HSE06 ΔSCF on r²SCAN+rVV10 geometries gives a surface Ga atom (bonded to 3 O, and to O of the adsorbate; 0.2 Å below the adsorbate-free surface's top heavy atom) beside intact adsorbed MeOH on clean β-Ga$_{2}$O$_{3}$(010) surface (surface coverage 0.73 nm⁻²) (remark: its lab check passed, but had no case like this; the surface is metastable, as it has a lower form; its calibration, in a metal, may not carry over) a BE(Ga 2p3/2) relative to E$_{vac}$ of the surface prior to adsorption (single-line experimental calibration) of 1123.04 eV.